Simulation summary

Crystal; System; Theory; Remark; Result
benzene adsorbed on Ir(111), with a quarter layer of O in fcc hollows (2×2); adsorbed as the whole molecule, 0.98 per square nanometre; vdW-DF2; "not checked against measurements; a bond of the surface opens"; adsorption energy E_ads (negative = exothermic) 0.51 eV
WF₆ on an unsupported h-BN monolayer; adsorbed as the whole molecule, 0.74 per square nanometre; HSE06-D3//r²SCAN+rVV10; not checked against measurements; adsorption energy E_ads (negative = exothermic) -0.30 eV
Si-terminated TiSi(210) slab (bulk axes b < c < a) with adsorbed cyclic CH₂CH₂CH₂CH₂CH₂; -; rev-vdW-DF2; this method missed its lab check; "E_ads (negative if bound) -0.54 eV; energy of formation from CH₄(g) and H₂(g) 2.91 eV"
GaEt3 adsorbed on Mo(110), with half a layer of O in threefold hollows (2×1); adsorbed as the whole molecule, 0.89 per square nanometre; r²SCAN+rVV10; "not checked against measurements; at best metastable, as a reacted form is lower in r2SCAN+rVV10"; adsorption energy E_ads (negative = exothermic) -1.31 eV
SiCl₄ on an otherwise clean W(110) surface; adsorbed as the whole molecule, 0.88 per square nanometre; RPA@PBEsol//r²SCAN+rVV10; "not checked against measurements; at best metastable, as a reacted form is lower in r2SCAN+rVV10"; adsorption energy E_ads (negative = exothermic) -0.40 eV
Si2Cl6 adsorbed on AlN(0001), with NH2 on three in four of the top Al atoms and NH3 on the rest; coverage 1.00 per nm², intact; rev-vdW-DF2//r²SCAN+rVV10; "not checked against measurements; the slab has an unscreened polarization field; at best metastable, as a reacted form is lower in r2SCAN+rVV10"; adsorption energy E_ads (negative = exothermic) -0.45 eV
SiF2 adsorbed on bare Si(100), with buckled dimers (p(2×2)); coverage 0.85 per nm², intact; ωB97M-V//r²SCAN+rVV10; the same calculation in r2SCAN+rVV10 missed its lab check; adsorption energy E_ads (negative = exothermic) -1.90 eV
SiCl4 adsorbed on a free monolayer of MoS2, with one top S in 16 missing; coverage 0.72 per nm², intact; RPA+rSE@PBEsol//r²SCAN+rVV10; not checked against measurements; adsorption energy E_ads (negative = exothermic) -0.41 eV